First-principles data

OH⁻-induced splitting of InF$_{2}$(H$_{2}$O)-NHIn(OH)$_{2}$(H$_{2}$O) (InN model cluster) at its In–N bond under aqueous conditions, 3 extra explicit H2O, [etchant] = 1 M, hydrolysis pathway; LC-ωPBE-D3(BJ)/SMD//B3LYP-D4 (remark: this method missed its lab check; the change with temperature is unreliable; the metal has fewer neighbors than in many solids, so may react far more easily than its film; the metal may hold too few waters; ωB97M-V's barriers on metals are below measured ones; forms with a further bridge, which can be much lower, were left out); base-10 logarithm of the per-bond Eyring rate in s⁻¹ at 80 °C and an etchant concentration of 1 mol L⁻¹: 3.0
amorphous InZnO_x (In/Zn = 5/1), O atom (bonded to 3 In at 2.07 to 2.12 Å), quenched structure 4, no defects; r²SCAN (remark: such values missed their lab check; a learned potential made the glass); oxygen-17 quadrupolar coupling C_Q: 5.87 MHz; quadrupole asymmetry parameter η: 0.32
beta-Ga$_{2}$O$_{3}$, Mo dopant on a Ga site ($\mathrm{Mo_{Ga}}$), tetrahedral Ga site, charge state +1, 2 unpaired electrons, free-carrier scattering excluded, 1×10²⁰ cm⁻³ defects; HSE06 (partly with r²SCAN force constants) + T-matrix and Boltzmann transport (remark: the same calculation in r2SCAN missed its lab check on dopants that give free carriers; the defect's scattering is probably a little low; leaves out scattering by the defect's spin or reorientation; the longest shear waves are probably too slow); mean defect scattering rate of 1 THz phonons: 1.9 ns⁻¹
T-phase (P42/nmc) Hf$_{0.5}$Zr$_{0.5}$O$_{2}$ (101) film with 6 layers of metal ions and vacuum on both sides, indexed on a 3.6 × 3.6 × 5.2 Å cell, Hf and Zr in alternate planes, with 2 H2O taken up on each face, doped with 1 Si for Hf per 45 Å² cell, dopants in the outermost cation layer at the face with the higher vacuum level before doping; one-shot HSE06 on r²SCAN+rVV10 orbitals and geometries (remark: the same calculation in r2SCAN+rVV10 missed its lab check); E$_{seg}$ (vs. middle of the slab, negative = favorable): -0.548 eV per Si
a shorted capacitor of wurtzite Al0.67Sc0.33N (0001) between Pt(111) electrodes, 8 cation planes thick, ordered alloy with zigzag chains of the rarer cation, fcc Pt strained to fit the film, single domain, with 1/3 F added for each outermost cation at its top interface; r²SCAN+rVV10 (remark: not checked against measurements; an interface reacted; such voltages were far off in lab checks, mostly with the wrong sign); built-in potential at zero displacement field (top minus bottom electron barrier): -0.49 V
amorphous SiO$_{2}$ with a surface OH density of 4.1 nm⁻², band of the rock of CH3 bonded to O (2 modes per cell) at the reacting site after the step O-H* + SiMe3(OMe) → O-SiMe2(OMe)* + CH4, cell area 1.5 nm²; r²SCAN+rVV10 (remark: such values missed their lab check in r2SCAN+rVV10; one small patch, and a learned potential made the glass; the product may have lower forms); harmonic wave number of the lowest-energy mode in the band: 1172 cm⁻¹; maximum harmonic wavenumber among the band's modes: 1198 cm⁻¹
ZrSiO$_{4}$ (space group No. 141), Ru at an interstitial site ($\mathrm{Ru_{i}}$); r²SCAN with HSE06 band edges (remark: a lower state may be missing); lowest thermodynamically stable charge state: -2 e
substitutional Bi on the Nb site in amorphous NbN, averaged over sites; r²SCAN (remark: not checked against measurements; a learned potential made the glass; sites were chosen for an easy hop of the host's atom); migration energy for exchange with a neighbouring Nb vacancy: 0.72 eV
CH$_{3}$CHOH on CO-precovered Mo(110) (10.7 CO/nm²), surface cell area 1.12 nm²; optB88-vdW//rev-vdW-DF2 (remark: the same calculation in rev-vdW-DF2 missed its lab check on clean surfaces; includes a transfer of charge that depends on the cell, and is probably overstated); formation energy referenced to gas-phase CH$_{4}$, H$_{2}$O and H$_{2}$: 1.73 eV
H_O-doped MgZnO$_{2}$ (Pmc21) at 3.12% site fraction, 1.3×10²¹ H/cm³, ordered alloy, periodic array of neutral dopants, site beside 2 Mg and 2 Zn, at the undoped r2SCAN lattice, site symmetry m; r²SCAN (remark: not checked against measurements; another form is close in energy, and other methods may prefer it); a-axis strain for a fully relaxed cell: 0.180 %; strain along the b axis on full cell relaxation: 0.281 %; eigenstrain along the c axis: 0.246 %; relative change in lattice parameter per unit dopant concentration: 1.78 Å^3; calculated bandgap variation arising from impurity-induced lattice strain alone: -0.024 eV
N on Si's site near the interface of pseudomorphic Si0.75Ge0.25 on Si(001), Si side of interface 1, 0.3 Å in, site bound to 4 Si; r²SCAN (remark: one site in one model; the same calculation in HSE06 missed its lab check); U_eff (q = 0): 0.54 eV
reaction IrCp(CO)2* → IrCp(CO)* + CO* on Ir(111) precovered with 3.7 NH per nm², surface cell area 1.61 nm²; harmonic transition-state theory on optB88-vdW//rev-vdW-DF2 (remark: the same calculation in rev-vdW-DF2 missed its lab check on clean surfaces' barriers; the layer has a lower arrangement that the search missed; the search may have missed a lower arrangement of the layer; may be too fast, as any rise to the separated fragments isn't counted); log10 of the reactive sticking coefficient at 300 °C, neglecting site blocking by the layer: 0.0
alpha-Al$_{2}$O$_{3}$, Re dopant on an Al site ($\mathrm{Re_{Al}}$), total magnetic moment 1 μB for q = -3 and 0 μB for q = -4; DD-r²SCAN (remark: one charge is never the lowest (negative U); an unsure charge correction; such values missed their lab check); vertical emission energy for radiative electron capture at charge state -3: 0.62 eV; vertical defect-to-conduction-band transition energy, initial charge -4: 3.34 eV; E$_{em}$ for hole capture at q = -4 (vertical, if radiative): 6.81 eV; vertical photoionization energy for hole emission from charge state -3: 9.53 eV
F impurity at the coincidence interface of (111)-oriented Cu and (0001)-oriented Ti, solute coverage 1 atom per 0.66 nm², 4:3 coincidence cell, 30° rotation, Ti strained -0.6% and -0.6%; r²SCAN (remark: not checked against measurements; an idealized interface, with no sites tried inside the Ti; the conductor would break within itself first); solute segregation energy to the free Cu fracture surface relative to a substitutional site in bulk Cu (negative if bound): -2.42 eV
monolayer α-In$_{2}$Se$_{3}$-type In$_{2}$Se$_{2}$Te whose planes run Se, In, Se, In, Te from the bottom, reversed polarity (4-fold metal at top), cell clamped to the polar one (4-fold metal at bottom); r²SCAN+rVV10 (remark: not checked against measurements); total energy referenced to the polar state: -1.90 meV per 5-atom cell; electrostatic potential difference (top vacuum minus bottom vacuum): 1.516 V
lone W adatom on an Cr-doped W(110) surface (1/4 of top-layer sites substituted); GGA-PBEsol (remark: the same calculation in r2SCAN+rVV10 missed its lab check on metal adatoms; the added element's arrangement is assumed); energy change on adsorbing an isolated atom on the surface (negative if bound): -8.108 eV